Computed values

Crystal; Space group; System; Functional; Remark; Result
TlI3; Pnma; (001) surface, 14.4 Å film; HSE; -; "mean distance to the nearest neighbour 3.048 Å; distance between the film's outermost nuclei 14.72 Å; shortest distance between two atoms 2.790 Å"
Au3Zn; P-6m2; (11-20) surface, 4.4 Å film; GGA-PBEsol; -; density of states within about 0.2 eV of the Fermi level 0.357 states/eV per atom
TiTaMo2; #63; (001) face, 6.7 Å thick film; GGA-PBEsol; -; surface energy 2.67 J/m²
Ga7P6As; #146; gallium-site silicon (site 3 of 3), 1 of 14 replaced; r²SCAN; -; "lattice constant a 10.23 Å; lattice constant c 9.467 Å; mean distance from the doped site to its 4 nearest neighbours 2.302 Å; change in volume per atom -0.818 %"
Sc5Ru4In; #123; (101) face, 9.4 Å thick film; r²SCAN; -; "mean distance to the nearest neighbour 2.659 Å; distance between the film's outermost nuclei 8.622 Å; shortest distance between two atoms 2.522 Å"
Mg7Sb; #187; neutral vacancy on the magnesium sublattice (site 3 of 3), magnesium-rich, 48 atoms/cell; LDA; doubtful: it includes the strain energy of another functional's geometry; formation energy 0.65 eV
YbBO3; R-3c; Ga substituting for B, 1 in 8; HSE; 4f levels left out; "theoretical widest gap near the Fermi level 6.556 eV; theoretical gap between filled and empty levels 6.556 eV"
Zr2VN2; C2/m; -; HSE; -; density of states within about 0.2 eV of the Fermi level 0.292 states/eV per atom
scheelite ZrGeO4; -; germanium-site manganese, 1 of 4 replaced; r²SCAN; -; "net spin moment of the cell 3 μB; largest spin moment on one atom 2.520 μB"
A15 V3Ge; -; germanium-site chromium, 1 of 8 replaced; GGA-PBEsol; -; density of states within about 0.4 eV of the Fermi level 1.165 states/eV per atom
K2Pt; #225; -; HSE; -; formation energy -0.01 eV per atom
Ba2WAlO6; #139; neutral vacancy on the barium sublattice, vs. pure elements, 30 atoms/cell; HSE; doubtful: it includes the strain energy of another functional's geometry; formation energy 2.29 eV
NbNi4P2; #136; -; MACE-MPA-0 (machine-learned potential); -; lowest optical phonon at the zone centre (negative if imaginary) 65.53 cm⁻¹
Zr2RuRh; #38; -; BLYP; -; density of states within about 0.4 eV of the Fermi level 0.553 states/eV per atom
WCr3; Fm-3m; (110) surface, 6.2 Å film; r²SCAN; doubtful; work function 4.85 eV
CrAs2; #34; arsenic-site selenium, 1 of 24 replaced; vdW-DF2; doubtful; "net spin moment of the cell 0.007 μB; largest spin moment on one atom 2.402 μB"